Computed values

DFT-r2SCAN predicts that monoclinic bismuth copper oxide (BiCuO3) in P2_1/c has an electron effective mass at 2° from the normal to the bc plane of 1.1 mₑ, an effective mass of electrons along the crystallographic b axis of 2.4 mₑ and an electron m* at 2° relative to the c axis of 3.3 mₑ.
DFT-r2SCAN gives orthorhombic ordered Rb0.5Li0.5YO2 in Cmcm an average volume per atom of 14.6 Å³/atom.
DFT-r2SCAN predicts that tetragonal BaRhPtIn2 intermetallic in P4/nmm has a shear modulus μ of 20.8 GPa, a modulus of elasticity in tension of 57.5 GPa, a negative ratio of transverse to axial strain of 0.38, a density ρ of 9.21 g/cc, a K of 82.2 GPa and a universal anisotropy index (5G_V/GR + KV/KR − 6) of 0.16.
r2SCAN with spin–orbit coupling predicts that monoclinic potassium actinium zinc sulfide (KAcZnS3) in P2_1/m has a spin-orbit-induced spin splitting in the valence band of 0.00 meV, a valence-band spin-splitting coefficient α of 0.00 eV Å, a CB spin splitting of 0.00 meV and a conduction-band spin-splitting coefficient α of 0.00 eV Å.
DFT-r2SCAN predicts that tetragonal BaCu2Zn9 intermetallic in I4_1/amd has a ρλ along the worst axis of 30.3 ×10⁻¹⁶ Ω m².
DFT-r2SCAN predicts that orthorhombic Mg5Pd intermetallic in Cmmm has an average volume per atom of 19.4 Å³/atom.
r2SCAN+U predicts that trigonal RhCoAsO6 in P-31c has a DOS at EF of 0.044 per eV per atom.
DFT-r2SCAN gives orthorhombic MoPd4Au intermetallic in Pmmm an interband contribution to ε2 at 3 eV of 17 and an interband contribution to ε2 at 5 eV of 5.6.